* W2VNb [#71]: DFT-r2SCAN volume 15.7 Å³ per atom
* RbLiBeH4 [P21/m]: DFT-r2SCAN volume 12.4 Å³ per atom
* BaSr6Ca [Pm-3]: DFT-r2SCAN volume 56.1 Å³ per atom
* Nb5S8 [#12]: r²SCAN+rVV10 volume 18.2 Å³ per atom
* MgCe3K3S8 [#166]: r²SCAN+rVV10 volume 27.6 Å³ per atom
* V4SiTe4 [#55]: r²SCAN+rVV10 volume 23.2 Å³ per atom
* HfNa6O5 [#107]: DFT-r2SCAN volume 13.1 Å³ per atom
* Co2MgLa5 [#71]: DFT-r2SCAN volume 29.1 Å³ per atom
* Al2CoFe [#123]: DFT-r2SCAN volume 11.8 Å³ per atom
* ErTbRb2Se4 [#10]: r²SCAN+rVV10 volume 29.9 Å³ per atom
* In2K3RbBr6 [#12]: r²SCAN+rVV10 volume 36.0 Å³ per atom
* Hf4ZrN6 [Cmcm]: DFT-r2SCAN volume 11.9 Å³ per atom